Compound	Space group	System	Theory	Remark	Result
Pd5Se8	I-4m2	neutral Se vacancy (3-fold site), 26-atom cell	r2SCAN+SOC	-	density of states N(E) averaged over approximately EF ± 0.4 eV 0.423 states/eV per atom
perovskite LiNiH₃	-	N substitutional on H, 1 of 24 replaced	PBEsol	-	density of states N(E) averaged over approximately EF ± 0.4 eV 0.180 states/eV per atom; DOS spin polarization near EF -1.28 %; M_tot per cell 1.673 Bohr magnetons; largest on-site spin moment 0.583 Bohr magnetons
Nb₅Si₃	Fmmm	vanadium substitutional on Nb (4-fold site), 1 of 20 replaced	PBEsol	-	density of states N(E) averaged over approximately EF ± 0.4 eV 0.444 states/eV per atom
Mo₂VSe₅Te	Cm	-	OFR2	-	density of states N(E) averaged over approximately EF ± 0.4 eV 0.296 states/eV per atom; DOS spin polarization near EF -15.81 %; largest on-site spin moment 0.733 Bohr magnetons
MgHf2Pd9	P4/mmm	Zn substituting for Pd (site 2 of 4), 1 in 18	rev-vdW-DF2	-	density of states N(E) averaged over approximately EF ± 0.4 eV 0.298 states/eV per atom
CrNiN₂	I-42d	neutral N vacancy, supercell of 32 atoms	AM05	-	density of states N(E) averaged over approximately EF ± 0.4 eV 0.659 states/eV per atom; DOS spin polarization near EF 13.32 %; M_tot per cell 2.777 Bohr magnetons; largest on-site spin moment 1.074 Bohr magnetons
Au₂Zn₃	P-3m1	Pd substitutional on Au, 1 of 18 replaced	MVS	-	density of states N(E) averaged over approximately EF ± 0.4 eV 0.332 states/eV per atom
La₆RhCo₂	P-31m	-	HSEsol	-	density of states N(E) averaged over approximately EF ± 0.4 eV 0.720 states/eV per atom
D024 TiPt₃	P6₃/mmc	Be substitutional on Pt (site 2 of 2), 1 of 24 replaced	PBEsol	-	density of states N(E) averaged over approximately EF ± 0.4 eV 0.578 states/eV per atom
TiRh2Pd	P4/mmm	neutral Ti vacancy, 32-atom cell	PBEsol	-	density of states N(E) averaged over approximately EF ± 0.4 eV 0.916 states/eV per atom
delta-Pd₂Al₃	-	Ir substitutional on Al (6-fold site), 1 of 18 replaced	HSE06	-	density of states N(E) averaged over approximately EF ± 0.4 eV 0.276 states/eV per atom
V₄Mo₃	R-3m	neutral vanadium vacancy (site 1 of 2), supercell of 28 atoms	r²SCAN	-	density of states N(E) averaged over approximately EF ± 0.4 eV 0.928 states/eV per atom
Zr4C2SbS	P-6m2	-	r2SCAN+SOC	-	density of states N(E) averaged over approximately EF ± 0.4 eV 0.368 states/eV per atom
Zr₂PS₂	R-3m	I substitutional on S, 1 of 14 replaced	BEEF-vdW	-	density of states N(E) averaged over approximately EF ± 0.4 eV 0.338 states/eV per atom
HfCoAl₅	P4/mmm	neutral Al antisite on the Hf site, supercell of 28 atoms	HSE12s	-	density of states N(E) averaged over approximately EF ± 0.4 eV 0.291 states/eV per atom
Ti₂Pt₂S₅O₃	Cm	-	PBEsol	-	density of states N(E) averaged over approximately EF ± 0.4 eV 0.189 states/eV per atom
BaAg₂BSe₄	I-42m	neutral B vacancy, supercell of 32 atoms	HSE06	-	density of states N(E) averaged over approximately EF ± 0.4 eV 0.320 states/eV per atom
TiRu₃Al₂	P4/mmm	neutral Ru vacancy (next to 8 Al), supercell of 24 atoms	optB86b-vdW	doubtful	density of states N(E) averaged over approximately EF ± 0.4 eV 0.588 states/eV per atom
Au₄InSi	P-1	neutral Au vacancy (site 4 of 4), supercell of 36 atoms	TASK	-	density of states N(E) averaged over approximately EF ± 0.4 eV 0.277 states/eV per atom
Ta3NbC2N2	P3m1	-	PBEsol	-	density of states N(E) averaged over approximately EF ± 0.4 eV 0.575 states/eV per atom
MnFe₈Pt₂Pd	Pm	-	HSE06	not the ground state	density of states N(E) averaged over approximately EF ± 0.4 eV 0.336 states/eV per atom; DOS spin polarization near EF -51.99 %; largest on-site spin moment 4.003 Bohr magnetons
La2Ni3Ga2	P21/m	neutral Ni-on-Ga antisite, 28-atom cell	optPBE-vdW	-	density of states N(E) averaged over approximately EF ± 0.4 eV 0.698 states/eV per atom
BaPt₂As	Fddd	-	HSE06	-	density of states N(E) averaged over approximately EF ± 0.4 eV 0.263 states/eV per atom
Y5Ge3	P63/mcm	Sc substituting for Ge, 16.7% Sc	r²SCAN	-	density of states N(E) averaged over approximately EF ± 0.4 eV 0.795 states/eV per atom
Co₃Cu₂	Cm	neutral Co vacancy (site 6 of 6), supercell of 30 atoms	HSE06	doubtful: the run may have ended in a false, metastable or unconverged electronic or spin state	density of states N(E) averaged over approximately EF ± 0.4 eV 0.273 states/eV per atom; DOS spin polarization near EF -24.09 %; M_tot per cell 33.09 Bohr magnetons; largest on-site spin moment 2.153 Bohr magnetons
TiVAl₂	P4/mmm	Hf substitutional on Ti, 1 of 9 replaced	TM	-	density of states N(E) averaged over approximately EF ± 0.4 eV 0.754 states/eV per atom
CrGeO4	I41md	-	PBEsol	-	density of states N(E) averaged over approximately EF ± 0.4 eV 0.212 states/eV per atom; DOS spin polarization near EF 99.67 %; largest on-site spin moment 1.771 Bohr magnetons
ScRhAu₂	P4/mmm	W substitutional on Sc, 1 of 8 replaced	r2SCAN+SOC	-	density of states N(E) averaged over approximately EF ± 0.4 eV 0.404 states/eV per atom
Zr3FeN	Cmcm	-	PBEsol	-	density of states N(E) averaged over approximately EF ± 0.4 eV 0.795 states/eV per atom
Ba4Ca3Mg	P4/mmm	neutral H interstitial, 32-atom cell	HSE06	-	density of states N(E) averaged over approximately EF ± 0.4 eV 1.087 states/eV per atom
Y₆Co₂Zn	Immm	Hf substitutional on Y (13-fold site), 1 of 24 replaced	HSE06	-	density of states N(E) averaged over approximately EF ± 0.4 eV 0.722 states/eV per atom
Pt4CuAg	I-4m2	-	PBEsol	doubtful	density of states N(E) averaged over approximately EF ± 0.4 eV 0.419 states/eV per atom